Simulation summary

According to DFT-PBE, tetragonal SiGa (space group I-4m2, tetragonal) has a lattice constant a of 5.024 Å, a lattice constant c of 2.733 Å, a density of 4.710 g/cm³ and a mean distance to the nearest neighbour of 2.603 Å.

At the DFT-PBEsol level, tetragonal ordered Ba0.5Ca0.5TiO3 (space group P4/mmm, tetragonal) shows a lattice constant a of 3.918 Å, a lattice constant c of 7.817 Å, a density of 5.109 g/cm³, a mean distance to the nearest neighbour of 2.099 Å, a shortest distance from O to its first shell of neighbours of 1.892 Å and a longest distance from O to its first shell of neighbours of 2.017 Å.